First-principles data

compound; symmetry; system; functional; remark; result
monoclinic HfO2; -; point defect W_i, total spin moment of 1 μB in the -3 charge state and 0 μB in the -4 charge state; DD-r2SCAN; one charge is never the lowest (negative U); "(4-/3-) CTL above the VBM 5.94 eV; (4-/3-) CTL below the CBM 0.64 eV"
silanol-terminated SiO2 (α-cristobalite, (101) face) with 4.9 single ≡Si–OH sites per nm²; -; "surface O atom (bonded to Si, and to Cr of the adsorbate; 0.4 Å below the adsorbate-free surface's top heavy atom) beside the adsorbed product of the step O-H* + CrO2Cl2 → O-CrO2Cl* + HCl, adsorbed at a surface density of 0.61 × 10¹⁴ per cm²"; r2SCAN ΔSCF on r2SCAN+rVV10 geometries; "its lab check passed, but had no case like this; the product may have lower forms; less sure, as electrons probably drifted into a level that the hole pulls down"; "E_B(O 1s) (adsorbate-free surface E_vac = 0, calibrated to one experimental line) 538.21 eV; ΔBE(O 1s) vs. the substrate peak 0.24 eV; screening component of the substrate-referenced oxygen 1s binding-energy shift -1.04 eV"
Sn_2 supported on β-Si3N4 (10-10) with 4.5 NH2 per nm² and 4.5 NH per nm²; -; adsorption only, no surface reaction; r2SCAN+rVV10; "this method missed its lab check; may include a change of the surface itself"; relative energy of the upright or heaped isomer with respect to the flat-lying isomer 0.58 eV
monoclinic ZrO2; P21/c, monoclinic; (Ca_Zr–V_O) defect complex, charge -1, spin 1/2, on the O site with 3 Zr at a mean 2.09 Å, about C1 symmetry, nucleus: O with 4 Zr at 2.10 to 2.27 Å, 4.97 Å from the atom with the most spin; DFT-HSE06; -; "principal component of A(¹⁷O) with the smallest absolute value -5.29 MHz; oxygen-17 hyperfine interaction tensor eigenvalue with the middle absolute value -5.41 MHz; largest-magnitude principal value of the ¹⁷O hyperfine tensor -9.25 MHz; core-polarisation term of the isotropic ¹⁷O HFCC 0.71 MHz"
hydroxylated (0001) surface of α-Al2O3 at a bridging OH coverage of 15.3 nm⁻²; -; "band of the bend of CH bonded to two C (mixed with the bend of CH bonded to two C and Hf; the 7th highest in wavenumber of 7 such; one mode per cell) at the reacting site after the step O-H* + Hf(MeCp)2Me(OMe) → O-Hf(MeCp)2(OMe)* + CH4, lateral cell size 1.4 nm²"; DFT-PBEsol; "such values missed their lab check in r2SCAN+rVV10; the product may have lower forms"; vibrational frequency in the harmonic approximation 737 cm-1
Mn_4 on Ru(0001) with 1 ML of H in fcc hollows; -; lowest-energy structure lying parallel to the surface; r2SCAN+rVV10; -; "minimum intra-cluster Mn-Mn bond length 2.62 Å; shortest distance to a surface H atom 1.97 Å; net atomic charge summed over the cluster, Bader method 2.19 e; μ_spin(cluster), Hirshfeld 0.3 Bohr magnetons; cluster–substrate binding energy excluding the relaxation of the detached cluster (positive = bound) 8.56 eV"
HfF4(100); -; "ligand transfer F* + SiCl4 → Cl* + SiFCl3, which hands Cl to a top Hf atom (originally bonded to 6 F; already with 2 Cl in place of as many F), 1.52 nm² cell"; rev-vdW-DF2//r2SCAN+rVV10; not checked against measurements; binding energy of the reactant on the surface before reaction (negative if bound) -0.29 eV
amorphous InGaZnO4 of low density (4.75 g/cm³); -; "Zn atom (neighbours O at 1.96, 1.96 and 2.15 Å; H at 1.73 Å; nearest metal Zn at 2.63 Å; 1.73 Å from the defect) at an O vacancy with one H 4.3 Å away (charge +1; as H on metal; the missing O was bonded to 2 In and 1 Ga; the metals nearest to the vacant site are Ga at 1.9 Å, In at 2.4 Å, In at 2.9 Å, Zn at 3.3 Å and Zn at 4.0 Å)"; LAK ΔSCF on r2SCAN geometries; "not checked against measurements; a learned potential made the glass; without the cell's charged background, about 0.2 eV higher per unit of positive charge"; ΔBE(Zn 2p) relative to the Zn mean in the defect-free film 0.61 eV
amorphous Ga-Zn oxide (Ga:Zn = 1:1); -; "O atom (bonded to 3 Ga; 3.63 Å from the defect) at interstitial H (charge +1; as a hydroxyl; nearest metals Ga at 2.4 Å, Zn at 2.6 Å, Zn at 2.6 Å, Ga at 2.6 Å and Zn at 2.7 Å)"; LAK on r2SCAN geometries; "such values missed their lab check; a learned potential made the glass"; ¹⁷O quadrupolar coupling constant C_Q 6.03 MHz
CHCCH(O)CHCCH(ads) → CHCCHCH(O)CC(ads) + H(ads) on the Rh(100) surface; -; -; r2SCAN+rVV10//rev-vdW-DF2; not checked against measurements; energy change of the surface reaction, each species adsorbed on its own 0.14 eV
amorphous ternary oxide containing gallium and zinc in a mole ratio of 1 to 5; -; "O atom (bonded to 2 Ga and 2 Zn; 2.91 Å from the defect) at an O vacancy holding one H (charge +1; as H on metal; the missing O was bonded to 1 Ga and 2 Zn; nearest metals Ga at 1.8 Å, Zn at 1.9 Å, Zn at 2.4 Å, Zn at 3.3 Å and Zn at 3.6 Å)"; LAK on r2SCAN geometries; "such values missed their lab check; a learned potential made the glass"; ¹⁷O quadrupolar coupling constant C_Q -2.31 MHz
gaseous Co(C2H4)2; -; name: bis(ethylene)cobalt; G0W0@ωB97X-D3(BJ)//ωB97X-D3(BJ); "not checked against measurements; spin-contaminated"; "IE of occupied level 1, numbered from the top with degenerate levels merged 6.4 eV; IE of occupied level 2, numbered from the top with degenerate levels merged 7.2 eV; IE of occupied level 3, numbered from the top with degenerate levels merged 7.4 eV; IE of occupied level 4, numbered from the top with degenerate levels merged 7.5 eV; IE of occupied level 5, numbered from the top with degenerate levels merged 8.5 eV; IE of occupied level 6, numbered from the top with degenerate levels merged 8.5 eV"
trigonal Ta2C; P-3m1, trigonal; point defect B_i, alternative low-energy site, B kicks out a host C atom and occupies its site, coordinated by 6 Ta and 1 C, 0.11 Å from the nearest ideal C position, with host C displaced off-lattice; DFT-r2SCAN; -; "closest B-Ta contact 2.18 Å; closest B-C contact 2.56 Å"
zinc-blende SiC; -; (Se_Si–V_Si) defect complex, most stable configuration on the diffusion path; DFT-r2SCAN; not checked against measurements; "P_min (q = +1, E_F at VBM), lowest principal value of the elastic dipole tensor P_ij (P > 0 for expansion) -26.0 eV; P_2 (principal elastic dipole components ordered P_1 ≤ P_2 ≤ P_3, positive = expansive), q = +1, E_F = E_VBM -1.2 eV; P_max(q = +1, E_F = E_VBM), largest eigenvalue of the elastic dipole tensor (positive = expansion) 5.7 eV"
Ir(CH2CHCH2)3* → Ir(CH2CHCH2)2(CH2CHCH)* + H* on Ir(111) precovered with 5.6 NH/nm²; -; simulation cell of 1.61 nm² in the surface plane; optB88-vdW//rev-vdW-DF2; "the same calculation in rev-vdW-DF2 missed its lab check on clean surfaces' barriers; the layer has a lower arrangement that the search missed; the search may have missed a lower arrangement of the layer; the clean surface was searched harder than the layer; it binds differently on the clean surface"; TS energy shift, covered minus clean surface, gas-referenced 1.07 eV
transition state of the gas-phase ligand exchange NiCl2 + Si(CH3)3(N(CH3)2) → Ni(N(CH3)2)Cl + SiCl(CH3)3; -; reaction in the triplet state; ωB97X-D3(BJ); -; "absolute value of the imaginary frequency 161 cm-1; Hirshfeld partial charge summed over the first reactant's atoms -0.07 e; integrated spin density on the atoms of reactant 1 1.79"